compound & space group & case & functional & a-axis length [Å] & cell length c [Å] & crystallographic density D$_x$ [g cm⁻³] & ⟨d$_{NN}$⟩ [Å] & smallest first-neighbour distance of cadmium [Å] & largest Cd–ligand distance in the first coordination shell [Å] \\
\hline
CdGeSb2Se5 & P3m1 & (0001) biaxial strain, ε = -1% & rev-vdW-DF2 & 4.020 & 16.11 & 6.067 & 2.810 & 2.825 & 2.840 \\